substitutional gallium (Ga_Al) near the interface in an amorphous Al2O3-on-In3GaZn2O8 stack, both layers amorphous, 0.6 Å from interface 2 in a-Al2O3, coordinated by 5 O
functional: TASK
remark: one site in one model; shallow levels aren't counted
thermodynamically stable charge state for all Fermi levels in the gap of amorphous In3GaZn2O8: 0.00 e

a regular O atom (as a self-trapping site) near the interface of amorphous HfO2 on amorphous In3GaZn2O8, 4.3 Å into the amorphous In3GaZn2O8 from interface 2, at a site bonded to 3 In
functional: HSE06 hybrid DFT
remark: one site in one model; shallow levels aren't counted
thermodynamically stable charge state for all Fermi levels in the gap of amorphous In3GaZn2O8: 0.00 e